Compound & System & Functional & Remark & Bond length F-W [Å] & Height above the adsorbate-free surface's top heavy atom [Å] \\
\hline
adsorbate-free β-Si$_{3}$N$_{4}$(10$\bar{1}$0) & F atom (in F4W; bonded to W; one of 4 alike) of reacted WF6 (split into F4W (on N) and 2 × F (on Si)), 0.76 nm⁻² coverage & r²SCAN+rVV10 & other products may be lower & 1.87 & 2.2 \\